First-principles data

formula & symmetry & case & theory & remark & surface energy σ [J m-2] \\
\hline
Ga2O3 & R-3 & (11-20) surface, 7.6 Å film & PBE & - & 0.95 \\
Pb3Se2Te & P21/m & (010) surface, 6.6 Å film & r²SCAN & doubtful: it includes the strain energy of another functional's geometry & 0.48 \\
ordered Ba$_{0.5}$Sr$_{0.5}$Mg(0 1 0) & Cm & 6.1 Å film & PBE & - & 0.46 \\
Sr2CuO3 & Immm & (001) surface, 12.7 Å film & r²SCAN & - & 0.72 \\
Ti$_2$N$_2$O(0 1 0) & Cmc2$_1$ & 12.0 Å film & MACE-MPA-0 (machine-learned potential) & - & 1.21 \\
Zr2Si & I4/mcm & (101) surface, 8.2 Å film & PBE & doubtful: it includes the strain energy of another functional's geometry & 1.98 \\
ferroelectric LiTaO$_3$(11-20) & R3c & 10.3 Å film & r²SCAN & - & 1.41 \\
MoSi2-type Au$_2$Al(0 0 1) & - & 17.4 Å film & EAM (force field) & - & 1.40 \\